formula  space group  functional  computed E_gap [eV]
Gd3Ni2Pb  P-3m1  DFT-r2SCAN  0.00
B4Be4Mo3  I4/mmm  DFT-r2SCAN  0.00
CrGeZr  Pnma  DFT-r2SCAN  0.00
CmSeI  Pmmn  r²SCAN+rVV10  2.44